Relaxed structures from a DFT study of interstitial O near the interface of amorphous Al2O3 on amorphous InGa3Zn2O8

They can include metastable forms and reference structures, such as a clean host or a free molecule. Learned potentials proposed many of the starting structures, and made any amorphous part.

A periodic cell (Al52Ga30In10O159Zn20, charge +2, net moment 2 μB), relaxed in r2SCAN:
271
Lattice="11 0 0 0 11 0 0 0 25.3497" pbc="T T T"
O 7.86 9.382 0.199
Ga 8.316 3.944 0.266
O 0.283 9.925 0.29
In 2.501 3.911 0.436
O 5.565 7.193 0.6
Zn 7.526 0.317 0.654
Zn 3.59 0.696 0.705
Ga 5.526 5.245 0.937
Ga 9.582 9.109 0.919
Ga 3.459 7.362 0.962
O 3.674 5.482 1.134
O 8.954 5.513 1.088
O 5.815 3.216 1.186
O 1.538 7.751 1.17
In 0.004 6.219 1.255
O 8.973 2.863 1.616
O 2.998 2.311 1.684
Zn 10.918 2.89 1.722
O 3.294 10.104 1.721
O 0.363 1.014 1.778
Zn 1.444 9.703 1.916
O 8.993 10.566 2.123
O 6.283 0.363 2.168
O 0.794 4.483 2.319
O 9.881 7.816 2.317
Ga 6.049 2.106 2.598
Zn 8.311 6.426 2.728
O 3.965 7.825 2.743
O 6.022 5.539 2.755
O 7.258 8.027 3.014
Ga 10.296 0.38 3.166
Zn 8.69 3.69 3.296
Ga 5.643 7.306 3.33
Ga 3.873 9.885 3.437
Ga 2.832 2.022 3.466
In 7.312 10.031 3.456
O 0.397 9.851 3.626
O 4.661 2.565 3.842
O 0.951 6.736 3.835
O 7.278 2.458 3.941
Zn 4.789 4.6 3.866
Ga 10.714 8.09 3.962
O 2.879 0.353 4.135
Ga 1.277 4.837 4.072
Zn 2.801 7.146 4.245
O 10.026 1.889 4.262
O 8.735 5.28 4.275
O 5.443 9.776 4.388
O 1.76 2.968 4.58
O 3.128 5.235 4.65
O 8.694 10.695 4.928
O 2.975 8.904 4.996
Ga 8.348 1.542 5.197
O 5.222 7.227 5.153
Zn 1.641 10.341 5.166
Ga 5.538 2.487 5.522
O 5.939 4.297 5.582
O 10.055 8.021 5.641
Zn 10.732 2.949 5.848
O 0.556 4.744 5.83
Ga 4.621 8.838 5.94
O 6.694 1.181 6.112
In 7.847 5.04 6.189
Zn 4.831 5.856 6.383
O 8.782 2.905 6.474
In 2.476 3.864 6.501
Zn 10.808 6.386 6.619
O 4.092 2.438 6.7
In 9.205 9.605 6.715
O 0.713 10.265 6.803
O 4.55 10.434 6.969
O 7.166 9.206 7.262
Ga 6.324 10.817 7.314
O 0.977 2.489 7.44
O 9.229 5.777 7.482
O 6.346 6.015 7.636
O 1.381 7.077 7.555
O 3.686 5.07 7.728
O 4.233 8.04 7.745
Zn 1.488 0.634 7.878
Ga 0.964 8.768 7.95
O 9.019 0.312 8.063
Ga 4.479 1.907 8.403
In 8.057 2.208 8.428
O 10.176 8.856 8.496
Ga 3.891 9.763 8.642
O 6.147 1.127 8.676
Zn 2.954 6.67 8.708
In 6.194 7.833 8.751
O 3.192 0.721 8.887
Ga 5.478 4.822 8.911
O 7.148 3.982 9.082
Ga 0.372 2.772 9.189
Zn 8.796 5.134 9.217
O 2.126 9.465 9.184
O 9.652 3.24 9.525
O 4.531 3.272 9.633
O 5.441 9.653 9.689
O 0.346 0.916 9.781
O 1.595 3.994 9.85
Ga 9.666 10.99 9.807
O 4.868 6.282 9.937
Ga 9.501 7.916 9.897
O 7.782 7.33 9.966
O 10.044 6.247 10.42
Zn 2.248 0.12 10.536
Zn 6.28 0.238 10.537
O 8.197 1.011 10.509
O 2.188 6.908 10.639
Ga 3.114 3.369 10.772
O 9.766 9.487 10.978
In 0.761 5.454 11.192
O 2.386 1.841 11.512
In 8.977 2.658 11.601
Ga 4.428 6.329 11.74
Zn 7.827 6.303 11.67
O 3.081 9.85 11.724
Ga 2.261 8.242 11.915
O 3.549 4.652 12.022
O 5.348 0.844 12.127
O 10.862 3.643 12.062
O 8.092 4.465 12.146
Ga 0.796 2.029 12.382
O 6.073 6.845 12.402
O 10.19 1.168 12.704
Ga 9.827 9.049 12.783
O 1.072 10.589 12.813
O 0.601 8.237 12.919
O 3.526 7.396 13.009
O 8.47 7.811 12.982
Zn 4.446 10.235 13.034
O 0.775 5.621 13.305
Ga 6.116 1.845 13.41
O 7.972 2.119 13.646
Ga 6.726 8.099 13.586
O 5.926 3.646 13.708
Zn 4.058 4.146 13.766
Al 7.755 4.088 13.84
O 6.288 9.9 13.84
O 1.44 0.038 13.892
Al 0.13 4.125 13.941
O 1.282 2.743 13.965
Al 0.759 7.057 14.261
O 9.693 10.035 14.343
Ga 9.392 0.969 14.514
O 9.476 4.089 14.606
O 3.436 9.387 14.719
O 7.44 5.602 14.802
Al 3.775 7.579 14.909
O 5.45 1.315 15.126
O 4.169 5.715 15.06
O 10.33 7.249 15.242
O 5.768 7.578 15.151
O 2.099 6.891 15.337
Al 6.355 10.791 15.396
O 3.264 3.423 15.48
Al 2.258 10.301 15.621
Al 1.466 2.51 15.736
Al 5.838 5.759 15.67
Al 8.798 6.422 15.684
O 10.501 1.915 15.821
O 0.823 4.315 15.768
Al 2.526 5.148 15.827
Al 9.95 8.969 15.79
O 8.001 0.302 15.876
O 2.33 0.995 16.009
O 8.309 8.177 16.075
O 0.654 9.586 16.097
Al 4.762 2.679 16.154
Al 9.756 3.525 16.38
O 5.804 4.096 16.501
O 5.694 9.727 16.612
Al 6.658 8.179 16.746
O 8.097 2.821 16.948
O 8.984 5.157 16.942
O 4.005 7.67 17.053
O 6.686 6.349 17.218
Al 7.324 4.373 17.386
O 2.852 10.14 17.396
Al 7.996 1.142 17.463
O 2.593 5.248 17.581
Al 4.329 9.278 17.627
O 4.362 1.926 17.665
O 1.575 2.584 17.724
Al 2.707 1.075 17.893
Al 1.047 9.565 17.862
Al 2.837 6.897 18.133
O 10.367 3.468 18.172
O 1.448 7.937 18.323
O 10.262 9.101 18.273
O 6.597 0.546 18.364
O 9.447 0.809 18.431
Al 1.227 4.324 18.357
Al 10.982 1.807 18.512
O 6.897 8.501 18.5
O 0.994 0.224 18.552
O 0.17 5.734 18.578
Al 9.522 5.04 18.955
Al 7.297 6.782 18.959
Al 10.771 7.421 19.031
O 7.565 4.72 19.103
O 9.032 6.828 19.121
Al 5.212 1.5 19.209
O 4.652 9.328 19.394
Al 9.546 10.305 19.394
O 3.412 0.875 19.616
Al 6.478 9.961 19.562
O 3.534 6.751 19.741
O 1.938 4.251 20.069
O 6.021 6.378 20.117
O 0.549 1.92 20.217
O 6.062 2.792 20.179
O 8.079 10.234 20.281
Al 1.091 0.185 20.475
Al 6.21 4.605 20.535
O 5.642 0.344 20.604
Al 4.936 7.752 20.56
O 2.16 9.741 20.561
O 9.886 4.695 20.676
O 0.217 7.47 20.745
Al 3.85 10.463 20.711
Al 3.022 5.467 20.826
O 10.547 10.368 20.798
O 6.311 8.779 21.204
Al 1.38 3.026 21.25
O 4.442 4.541 21.351
Al 1.77 8.174 21.535
Al 6.667 1.659 21.564
Al 0.14 5.8 21.585
O 3.702 8.294 21.799
O 1.916 6.28 21.931
Al 7.674 9.639 21.91
O 8.347 2.355 21.953
O 7.261 4.863 22.02
Al 8.929 4.206 22.096
O 2.764 2.455 22.244
O 1.091 0.458 22.268
O 0.523 4.004 22.409
O 3.944 10.938 22.511
Al 10.696 10.243 22.611
Al 4.214 3.373 22.662
O 9.157 9.086 22.724
O 7.048 0.126 22.752
O 9.852 5.969 22.832
O 5.691 2.43 22.857
O 0.892 8.879 23.033
Al 2.544 0.857 23.072
O 5.081 6.437 23.218
Al 6.635 5.785 23.401
Al 4.268 7.932 23.426
Al 9.33 7.48 23.541
Al 5.419 10.839 23.528
Al 8.773 1.759 23.58
O 10.064 0.568 23.913
O 9.327 3.604 23.92
O 7.63 7.153 23.955
O 5.501 9.134 24.011
Al 0.096 4.006 24.084
O 4.101 3.502 24.423
O 2.961 8.042 24.59
O 2.152 0.584 24.724
Al 5.748 2.59 24.765
O 6.693 4.63 24.798
Al 1.13 8.428 24.779
O 5.171 0.859 24.936
O 7.57 1.95 24.873
O 0.965 5.213 24.994
O 10.342 7.734 24.976
Al 6.653 8.22 25.022
O 0.578 2.643 25.107
Al 0.459 0.784 25.276

A periodic cell (Al52Ga30In10O159Zn20, charge +1, net moment 1 μB), relaxed in r2SCAN:
271
Lattice="11 0 0 0 11 0 0 0 25.3497" pbc="T T T"
O 7.854 9.38 0.192
Ga 8.316 3.944 0.272
O 0.273 9.918 0.28
In 2.496 3.905 0.442
O 5.562 7.2 0.613
Zn 7.533 0.318 0.656
Zn 3.581 0.686 0.696
Ga 5.519 5.247 0.942
Ga 9.573 9.1 0.918
Ga 3.447 7.364 0.962
O 3.667 5.484 1.121
O 8.951 5.511 1.097
O 5.801 3.21 1.186
O 1.525 7.748 1.163
In 0.001 6.212 1.262
O 8.975 2.858 1.613
O 2.988 2.297 1.683
Zn 10.921 2.873 1.727
O 3.283 10.09 1.708
O 0.347 0.994 1.779
Zn 1.427 9.711 1.912
O 8.986 10.561 2.114
O 6.28 0.363 2.161
O 0.798 4.468 2.317
O 9.875 7.809 2.315
Ga 6.048 2.106 2.602
Zn 8.302 6.411 2.746
O 3.948 7.815 2.745
O 6.008 5.536 2.76
O 7.255 8.018 3.017
Ga 10.276 0.369 3.184
Zn 8.712 3.668 3.312
Ga 5.633 7.31 3.334
Ga 3.854 9.861 3.429
Ga 2.834 2.013 3.469
In 7.302 10.027 3.452
O 0.388 9.84 3.624
O 4.659 2.553 3.848
O 0.944 6.719 3.825
O 7.285 2.453 3.933
Zn 4.794 4.593 3.892
Ga 10.711 8.078 3.962
O 2.869 0.336 4.121
Ga 1.277 4.815 4.078
O 10.017 1.896 4.268
O 8.72 5.264 4.289
Zn 2.792 7.134 4.263
O 5.433 9.74 4.359
O 1.764 2.956 4.585
O 3.12 5.226 4.652
O 8.714 10.691 4.897
O 2.97 8.896 5.001
Ga 8.329 1.53 5.206
O 5.209 7.21 5.155
Zn 1.637 10.336 5.171
Ga 5.515 2.461 5.542
O 5.924 4.273 5.598
O 10.036 7.995 5.634
O 0.539 4.724 5.827
Zn 10.713 2.931 5.889
Ga 4.628 8.832 5.945
O 6.667 1.13 6.071
In 7.826 5.018 6.209
Zn 4.804 5.854 6.4
O 8.761 2.881 6.492
In 2.452 3.851 6.533
Zn 10.787 6.36 6.625
O 4.074 2.432 6.715
In 9.185 9.583 6.698
O 0.666 10.254 6.778
O 4.558 10.429 6.954
O 7.142 9.172 7.202
Ga 6.333 10.804 7.346
O 0.972 2.475 7.459
O 9.213 5.752 7.493
O 1.36 7.067 7.536
O 6.326 6.003 7.642
O 3.658 5.078 7.736
O 4.225 8.03 7.748
Zn 1.464 0.597 7.896
Ga 0.934 8.755 7.929
O 8.931 0.273 8.043
Ga 4.467 1.904 8.423
In 8.071 2.212 8.475
O 10.151 8.863 8.509
Ga 3.887 9.768 8.632
O 6.153 1.156 8.663
Zn 2.915 6.672 8.74
In 6.19 7.825 8.744
O 3.197 0.699 8.883
Ga 5.466 4.821 8.932
O 7.143 3.988 9.087
O 2.111 9.468 9.125
Ga 0.4 2.743 9.243
Zn 8.797 5.12 9.245
O 9.673 3.233 9.548
O 4.506 3.281 9.638
O 5.49 9.686 9.611
O 0.322 0.854 9.692
O 1.585 4.059 9.796
Ga 9.657 10.945 9.766
Ga 9.487 7.92 9.929
O 4.844 6.281 9.954
O 7.765 7.341 9.977
O 10.011 6.241 10.439
Zn 2.227 0.089 10.545
Zn 6.312 0.243 10.526
O 8.238 1.011 10.505
O 2.104 6.934 10.64
Ga 3.068 3.401 10.761
O 9.767 9.486 10.992
In 0.729 5.433 11.204
O 2.239 1.877 11.345
O 3.112 9.818 11.647
In 9.067 2.613 11.652
Zn 7.862 6.307 11.699
Ga 4.446 6.325 11.768
Ga 2.245 8.265 11.93
O 3.537 4.648 12.033
O 5.416 0.862 12.092
O 10.922 3.569 12.097
O 8.138 4.452 12.142
O 6.095 6.848 12.414
Ga 0.895 1.839 12.59
O 10.241 1.059 12.769
Ga 9.858 9.119 12.822
O 3.511 7.377 13.002
O 8.495 7.847 12.987
O 0.641 8.383 12.997
Zn 4.413 10.26 13.047
O 0.672 5.696 13.303
Ga 6.141 1.855 13.398
O 3.097 0.777 13.597
O 8.002 2.125 13.645
Ga 6.744 8.123 13.59
O 1.86 0.257 13.655
O 5.935 3.658 13.694
Zn 4.047 4.118 13.776
Al 7.77 4.091 13.831
O 6.283 9.916 13.841
Al 0.12 4.151 13.907
O 1.327 2.85 14.011
Al 0.748 7.125 14.28
O 9.654 10.036 14.41
Ga 9.405 0.954 14.549
O 9.485 4.102 14.612
O 7.451 5.603 14.803
O 3.441 9.331 14.755
Al 3.768 7.57 14.9
O 5.492 1.348 15.134
O 4.172 5.713 15.056
O 5.771 7.577 15.146
O 2.095 6.873 15.337
O 10.339 7.279 15.298
Al 2.218 10.383 15.423
Al 6.361 10.805 15.394
O 3.272 3.439 15.518
Al 5.842 5.761 15.656
Al 8.802 6.445 15.682
O 10.511 1.935 15.84
Al 1.458 2.55 15.773
O 0.805 4.339 15.837
Al 2.527 5.156 15.842
O 7.998 0.325 15.896
Al 9.944 8.988 15.877
O 2.279 1.023 16.048
O 0.676 9.627 16.022
O 8.285 8.178 16.079
Al 4.775 2.688 16.158
Al 9.781 3.56 16.379
O 5.812 4.104 16.5
O 5.702 9.743 16.613
Al 6.636 8.178 16.741
O 8.991 5.183 16.95
O 8.109 2.851 16.953
O 4.022 7.671 17.07
O 6.678 6.347 17.22
Al 7.328 4.401 17.379
O 2.852 10.18 17.369
Al 7.993 1.177 17.464
O 2.604 5.266 17.598
Al 4.307 9.303 17.586
O 4.362 1.929 17.661
O 1.577 2.601 17.758
Al 1.095 9.603 17.765
Al 2.702 1.07 17.877
Al 2.831 6.921 18.129
O 10.241 9.123 18.14
O 10.367 3.49 18.185
Al 1.22 4.343 18.341
O 1.443 7.978 18.295
O 6.598 0.571 18.366
O 9.444 0.833 18.429
O 0.977 0.221 18.548
Al 10.983 1.824 18.509
O 6.889 8.504 18.497
O 0.173 5.76 18.567
Al 9.524 5.066 18.941
Al 7.294 6.792 18.953
Al 10.779 7.449 18.991
O 7.564 4.745 19.105
O 9.035 6.86 19.116
Al 5.206 1.518 19.201
Al 9.554 10.304 19.341
O 4.646 9.35 19.374
Al 6.475 9.977 19.533
O 3.402 0.896 19.617
O 3.511 6.773 19.745
O 1.916 4.268 20.072
O 6.01 6.394 20.116
O 0.537 1.914 20.222
O 6.055 2.811 20.177
O 8.088 10.227 20.247
Al 1.089 0.177 20.453
Al 6.206 4.623 20.53
Al 4.925 7.776 20.534
O 5.641 0.361 20.596
O 2.176 9.748 20.569
O 9.88 4.716 20.663
O 0.228 7.486 20.711
Al 3.854 10.487 20.691
Al 3.009 5.479 20.822
O 10.552 10.334 20.758
Al 1.365 3.032 21.241
O 6.299 8.798 21.194
O 4.429 4.553 21.352
Al 1.776 8.178 21.522
Al 6.661 1.675 21.556
Al 0.131 5.818 21.562
O 3.703 8.276 21.802
O 8.342 2.367 21.949
O 1.899 6.283 21.933
Al 7.672 9.65 21.88
O 7.258 4.871 22.02
Al 8.934 4.223 22.09
O 2.748 2.458 22.243
O 1.076 0.445 22.253
O 0.497 3.997 22.403
O 3.941 10.943 22.5
Al 10.69 10.233 22.583
O 7.046 0.131 22.737
Al 4.201 3.377 22.659
O 9.147 9.089 22.706
O 9.843 5.984 22.812
O 5.684 2.439 22.853
O 0.881 8.871 23.023
Al 2.53 0.85 23.057
O 5.07 6.421 23.259
Al 6.63 5.78 23.409
Al 4.263 7.923 23.426
Al 9.32 7.487 23.532
Al 5.415 10.836 23.515
Al 8.765 1.763 23.574
O 10.054 0.567 23.9
O 9.319 3.612 23.923
O 7.624 7.152 23.955
O 5.494 9.132 24.006
Al 0.092 3.994 24.083
O 4.09 3.495 24.422
O 2.952 8.044 24.588
O 2.141 0.577 24.711
Al 5.738 2.586 24.764
O 6.692 4.629 24.808
Al 1.119 8.424 24.771
O 5.162 0.854 24.925
O 7.563 1.947 24.869
O 0.956 5.203 24.995
O 10.331 7.729 24.969
Al 6.645 8.219 25.02
O 0.569 2.631 25.107
Al 0.447 0.774 25.269

A periodic cell (Al52Ga30In10O159Zn20, charge +1, net moment 1 μB), relaxed in r2SCAN:
271
Lattice="11 0 0 0 11 0 0 0 25.3497" pbc="T T T"
O 7.845 9.373 0.195
Ga 8.317 3.967 0.27
O 0.262 9.912 0.282
In 2.493 3.906 0.439
O 5.551 7.198 0.617
Zn 7.532 0.31 0.682
Zn 3.566 0.691 0.709
Ga 5.512 5.25 0.949
Ga 9.563 9.1 0.927
Ga 3.434 7.366 0.975
O 3.658 5.484 1.125
O 8.935 5.531 1.11
O 5.784 3.215 1.185
O 1.515 7.748 1.172
In 10.995 6.21 1.288
O 8.989 2.876 1.592
O 2.973 2.306 1.693
Zn 10.935 2.866 1.739
O 3.271 10.101 1.724
O 0.338 0.985 1.772
Zn 1.415 9.723 1.922
O 8.971 10.558 2.125
O 6.278 0.377 2.187
O 9.874 7.822 2.332
O 0.78 4.47 2.353
Ga 6.052 2.125 2.609
O 5.991 5.554 2.77
Zn 8.294 6.457 2.754
O 3.921 7.825 2.759
O 7.225 8.046 3.032
Ga 10.271 0.364 3.189
Zn 8.734 3.722 3.276
Ga 5.607 7.326 3.345
Ga 2.831 2.032 3.482
Ga 3.822 9.878 3.453
In 7.284 10.046 3.499
O 0.4 9.862 3.641
O 7.309 2.512 3.899
O 4.659 2.572 3.855
Zn 4.771 4.608 3.888
O 0.933 6.719 3.855
Ga 10.722 8.104 3.977
O 2.855 0.361 4.136
Ga 1.267 4.817 4.117
O 10.044 1.914 4.245
O 8.732 5.301 4.277
Zn 2.776 7.152 4.305
O 5.401 9.775 4.396
O 1.766 2.957 4.618
O 3.113 5.233 4.673
O 8.729 10.733 4.902
O 2.918 8.935 5.022
Ga 8.34 1.579 5.16
O 5.15 7.253 5.159
Zn 1.62 10.439 5.245
Ga 5.497 2.493 5.554
O 5.932 4.295 5.598
O 10.053 8.048 5.645
Zn 10.789 2.847 5.902
O 0.54 4.699 5.874
O 6.665 1.156 6.01
Ga 4.561 8.873 5.972
In 7.847 5.037 6.191
Zn 4.811 5.864 6.376
O 8.792 2.892 6.465
In 2.446 3.846 6.587
Zn 10.802 6.39 6.607
In 9.28 9.687 6.737
O 4.081 2.446 6.752
O 0.64 10.353 6.838
O 4.52 10.485 6.99
O 7.209 9.273 7.214
Ga 6.307 10.847 7.285
O 1.44 7.075 7.436
O 1.027 2.402 7.527
O 9.229 5.785 7.469
O 6.346 6.071 7.6
O 3.687 5.104 7.74
O 4.242 8.09 7.771
Ga 0.976 8.755 7.834
O 9.098 0.345 8.139
Zn 1.475 0.468 8.378
In 8.103 2.255 8.429
O 10.207 8.752 8.436
Ga 4.522 1.956 8.454
O 6.213 1.196 8.614
Zn 2.95 6.722 8.704
In 6.236 7.892 8.696
Ga 3.897 9.827 8.701
Ga 5.494 4.899 8.902
O 7.149 4.037 9.024
O 2.089 9.585 9.014
O 3.379 0.743 9.168
Ga 0.367 2.862 9.212
Zn 8.77 5.205 9.214
O 9.638 3.343 9.506
O 4.564 3.366 9.639
O 5.539 9.713 9.618
O 1.591 4.155 9.76
Ga 9.693 0.102 9.906
O 4.877 6.36 9.938
O 7.788 7.38 9.943
Ga 9.509 7.971 9.895
O 0.294 1.111 9.989
Zn 6.399 0.237 10.478
O 8.19 1.089 10.522
O 9.979 6.293 10.5
O 2.081 7.025 10.579
Ga 3.108 3.605 10.707
O 9.798 9.541 10.964
Zn 3.471 0.561 11.166
In 0.734 5.506 11.188
O 2.512 2.127 11.575
In 9.003 2.719 11.604
O 3.369 9.737 11.629
Zn 7.947 6.358 11.679
Ga 4.528 6.432 11.761
Ga 2.259 8.321 11.876
O 5.327 0.88 11.984
O 10.931 3.584 11.981
O 3.548 4.829 12.003
O 8.082 4.491 12.148
Ga 0.815 1.826 12.3
O 6.172 6.903 12.409
O 10.064 1.189 12.715
Ga 9.95 9.153 12.782
O 1.132 10.893 12.762
O 0.667 8.275 12.948
O 3.57 7.478 13.013
O 8.575 7.873 12.975
Zn 4.439 9.791 13.203
O 0.72 5.594 13.291
Ga 6.038 1.84 13.35
O 7.875 2.126 13.648
Ga 6.848 8.101 13.633
O 2.05 0.002 13.711
O 5.859 3.649 13.661
Zn 3.998 4.15 13.706
Al 0.109 4.039 13.843
Al 7.717 4.052 13.822
O 6.301 9.892 13.843
O 1.181 2.627 13.928
Al 0.749 7.036 14.241
O 9.678 10.053 14.366
Ga 9.355 0.981 14.499
O 9.465 4.031 14.563
O 7.445 5.574 14.789
O 3.492 9.288 14.883
Al 3.769 7.506 14.974
O 5.4 1.297 15.075
O 4.168 5.684 15.064
O 5.79 7.55 15.148
O 10.333 7.234 15.243
O 2.081 6.82 15.319
O 3.231 3.396 15.418
Al 6.332 10.801 15.395
Al 2.194 10.312 15.482
Al 1.402 2.453 15.685
O 0.788 4.255 15.743
Al 5.843 5.728 15.65
Al 8.806 6.401 15.666
Al 2.489 5.086 15.81
Al 9.943 8.956 15.778
O 7.969 0.311 15.868
O 10.471 1.877 15.852
O 2.288 0.974 16.012
O 8.293 8.154 16.042
Al 4.732 2.666 16.108
O 0.644 9.568 16.053
Al 9.774 3.52 16.351
O 5.803 4.064 16.473
O 5.697 9.712 16.61
Al 6.65 8.155 16.738
O 8.101 2.817 16.944
O 8.991 5.143 16.923
O 4.002 7.623 17.052
O 6.683 6.315 17.211
Al 7.32 4.359 17.369
O 2.821 10.135 17.377
Al 7.991 1.142 17.451
O 4.348 1.911 17.628
O 2.575 5.208 17.565
Al 4.288 9.264 17.57
O 1.558 2.557 17.726
Al 1.056 9.556 17.807
Al 2.688 1.046 17.859
Al 2.814 6.861 18.117
O 10.36 3.457 18.171
O 10.25 9.083 18.231
O 6.587 0.543 18.348
O 1.439 7.924 18.295
O 9.429 0.795 18.429
Al 1.213 4.288 18.353
O 0.964 0.194 18.55
Al 10.97 1.787 18.492
O 6.899 8.474 18.488
O 0.173 5.716 18.577
Al 9.521 5.021 18.942
Al 7.291 6.755 18.948
Al 10.769 7.41 19.006
O 7.558 4.706 19.094
O 9.029 6.809 19.106
Al 5.196 1.493 19.178
O 4.635 9.31 19.357
Al 9.54 10.28 19.369
Al 6.462 9.946 19.529
O 3.402 0.869 19.589
O 3.51 6.726 19.727
O 1.922 4.228 20.07
O 6.003 6.363 20.104
O 0.529 1.899 20.211
O 6.041 2.781 20.17
O 8.066 10.208 20.256
Al 1.07 0.162 20.459
Al 6.194 4.593 20.528
Al 4.912 7.743 20.528
O 5.626 0.332 20.579
O 2.159 9.73 20.564
O 9.871 4.684 20.671
O 0.211 7.461 20.724
Al 3.844 10.466 20.679
Al 3.001 5.45 20.823
O 10.531 10.337 20.785
Al 1.356 3.004 21.247
O 6.285 8.767 21.185
O 4.425 4.531 21.352
Al 1.759 8.161 21.528
Al 6.645 1.645 21.554
Al 0.12 5.793 21.573
O 3.687 8.248 21.792
O 1.892 6.26 21.928
Al 7.651 9.624 21.886
O 8.325 2.347 21.956
O 7.244 4.854 22.017
Al 8.914 4.199 22.093
O 2.746 2.437 22.241
O 1.07 0.439 22.257
O 0.501 3.984 22.409
O 3.931 10.921 22.492
Al 10.676 10.227 22.6
O 7.021 0.109 22.731
Al 4.195 3.357 22.66
O 9.132 9.075 22.713
O 9.832 5.967 22.819
O 5.674 2.417 22.852
O 0.87 8.86 23.028
Al 2.526 0.832 23.061
O 5.058 6.409 23.253
Al 6.619 5.771 23.405
Al 4.248 7.909 23.424
Al 9.312 7.474 23.541
Al 5.399 10.824 23.522
Al 8.752 1.753 23.585
O 10.045 0.559 23.905
O 9.311 3.6 23.922
O 7.611 7.144 23.953
O 5.481 9.118 24.002
Al 0.085 3.987 24.089
O 4.085 3.487 24.42
O 2.941 8.033 24.591
O 2.135 0.564 24.715
Al 5.732 2.572 24.769
O 6.689 4.628 24.809
Al 1.107 8.416 24.78
O 5.141 0.845 24.928
O 7.546 1.927 24.874
O 0.938 5.196 25.012
O 10.321 7.721 24.978
Al 6.635 8.213 25.022
O 0.573 2.625 25.105
Al 0.441 0.769 25.271
